Calculated properties

fcc Rh Σ3(112)[1-10] symmetric tilt GB with W solute, substituted for Rh, areal solute concentration 2.83 atoms/nm² by r2SCAN (remark: the solute's site lies off the boundary plane) → nearest-neighbour W–Rh spacing (minimum) 2.61 angstrom, Bader-analysis charge state of the tungsten solute (negative = electrons gained) 1.16 e, GB expansion along the plane normal, referenced to the clean GB 0.02 angstrom